Computed values

normal spinel magnesium aluminium oxide, bismuth incorporated on the aluminum sublattice by HSE06 hybrid DFT (remark: spin-orbit coupling matters here, and is left out; the host's gap may be too narrow) => (0/-2) charge transition level above the VBM 6.18 eV, (0/-2) charge transition level below the CBM 1.00 eV, (-2/-3) charge transition level above the VBM 6.69 eV, (-2/-3) charge transition level below the CBM 0.50 eV